First-principles data

Li$_{2}$OsCl$_{6}$ (R-3), substitutional Al impurity at the Os site (Al$_{Os}$), 1/4 substitution | OFR2 | density of states within about 0.4 eV of the Fermi level 0.305 states/eV per atom | spin polarisation near the Fermi level -94.45 % | net spin moment of the cell 7 μB | largest spin moment on one atom 1.604 μB